Simulation summary

When a surface Al atom (bonded to 3 O, and to O of the adsorbate; 0.4 Å above the adsorbate-free surface's top heavy atom) beside adsorbed atomic O on bare α-Al2O3(0001) (coverage 0.73 per nm²) is calculated with HSE06 ΔSCF on r²SCAN+rVV10 geometries (remark: its calibration, in a metal, may not carry over), the core-level Al 2p3/2 binding energy (from the vacuum level of the adsorbate-free surface, calibrated to one measured line) is 78.93 eV.